Simulation summary

a (010)-oriented Ga₂AsSb surface (Pmc2₁, No. 26) (21.9 Å film) was studied in vdW-DF-cx, where its electron affinity equals 4.3 eV.
Within HSE06@PBE, a two-dimensional crystal of Ga₆Te₅Se (remark: doubtful) is found to have an electron affinity of 3.5 eV.
Within HSE06@PBE, a two-dimensional crystal of BiSbS₃ (remark: doubtful) is found to have an electron affinity of 4.3 eV.
Within DFT (PBEsol), a (101̄0)-oriented InAlO₃ surface (P6₃/mmc, No. 194) (11.3 Å film) is found to have an electron affinity of 4.3 eV.
A two-dimensional crystal of In₂SeS (R3m, No. 160) (1 layer) was studied in HSE06@PBE (remark: doubtful), where its electron affinity equals 4.1 eV.
A two-dimensional crystal of Sb₂SeTe₂ (R3m, No. 160) (1 layer) was studied in PBE0@PBE (remark: doubtful), where its electron affinity equals 3.6 eV.
a (112̄0)-oriented GaAlN₂ surface (R3̄m, No. 166) (8.9 Å film) was studied in DFT (LDA), where its electron affinity equals 4.6 eV.
a (110)-oriented thortveitite-type Sc₂Si₂O₇ surface (5.0 Å film) was studied in DFT (LDA), where its electron affinity equals 3.6 eV.
Within DFT (LDA), a (100)-oriented HfGeO₄ surface (Cmmm, No. 65) (12.9 Å film) is found to have an electron affinity of 7.0 eV.
The (11-20) surface of BP (R-3m) (6.4 Å film) was studied in r2SCAN+D3(BJ)-ATM, where its electron affinity equals 4.8 eV.
Within DFT (PBE), a (101̄0)-oriented TiSiC₂ surface (P6₃mc, No. 186) (13.8 Å film) is found to have an electron affinity of 3.0 eV.
Within vdW-DF-C09, a two-dimensional crystal of CdGeI₄ (Pm, No. 6) (3 layers) is found to have an electron affinity of 4.0 eV.
A sheet of Sn4SeS3 (Pm) (2 layers) was studied in HSE06@PBE (remark: doubtful), where its electron affinity equals 3.3 eV.
The (001) surface of Sc2AlN3 (Immm) (18.5 Å film) was studied in DFT (PBE), where its electron affinity equals 2.7 eV.
Within HSE06@PBE, a (100)-oriented rutile-type ZrO₂ surface (9.8 Å film) is found to have an electron affinity of 2.9 eV. Experimentally, ZrO2 (phase not stated) has an electron affinity of 2.5 eV.
Within HSE06@PBE, the (110) surface of ZrSiO4 (I41/amd) (4.7 Å film) is found to have an electron affinity of 3.1 eV.
Within DFT (PBEsol), a (100)-oriented ZrTiGe₂Si₂ surface (C2, No. 5) (4.4 Å film) is found to have an electron affinity of 4.3 eV.
Within RPBE+D3, a (0001)-oriented α-Ga₂O₃ surface (R3̄c, No. 167) (4.5 Å film) is found to have an electron affinity of 3.6 eV. As measured, Ga2O3 (C2/m) has an electron affinity of 4 eV.
Within DFT (PBEsol), the (010) surface of BeZnSTe (Cm) (9.7 Å film) is found to have an electron affinity of 3.7 eV.
a (111)-oriented Cs₂SnI₆ double perovskite surface (20.9 Å film) was studied in DFT (PBEsol), where its electron affinity equals 5.4 eV.
a (112̄0)-oriented Ge₃SSeTe surface (P3m1, No. 156) (7.9 Å film) was studied in DFT (PBE), where its electron affinity equals 4.0 eV.
A sheet of InAlSe2 was studied in hybrid DFT (HSE06) (remark: doubtful), where its electron affinity equals 4.1 eV.
Within rVV10, a two-dimensional crystal of PbSnS₂ (Amm2, No. 38) (3 layers) (remark: doubtful) is found to have an electron affinity of 2.9 eV.
Within DFT (PBEsol), a (112̄0)-oriented HfSiC₂ surface (P6₃mc, No. 186) (6.7 Å film) is found to have an electron affinity of 2.8 eV.
Within DFT (PBEsol), a (101̄0)-oriented film of Sr₂MgH₆ (about 9 Å thick (on the ordered crystal's own axes), with Cl for the outermost H) is found to have an electron affinity of 1.9 eV.
The (101) surface of CdIn2Se4 (I-42m) (10.6 Å film) was studied in optB86b-vdW, where its electron affinity equals 4.9 eV.
Within DFT (PBEsol), a (010)-oriented Zn₂CdHg₃Te₆ surface (Cm, No. 8) (6.7 Å film) is found to have an electron affinity of 3.8 eV.
A two-dimensional crystal of W₂S₃Se (Pmc2₁, No. 26) (2 layers) was studied in rev-vdW-DF2 (remark: doubtful), where its electron affinity equals 4.5 eV.
A two-dimensional crystal of SnZrO₄ was studied in DFT (r2SCAN), where its electron affinity equals 5.1 eV.
Within DFT (LDA), a two-dimensional crystal of 1T-PtS₂ (1 layer) is found to have an electron affinity of 4.9 eV.
A two-dimensional crystal of InGaSe₂ was studied in revTPSS (remark: doubtful), where its electron affinity equals 4.0 eV.
A two-dimensional crystal of GdYBr₆ (C2, No. 5) (2 layers) was studied in PBE+D3(BJ), where its electron affinity equals 5.1 eV.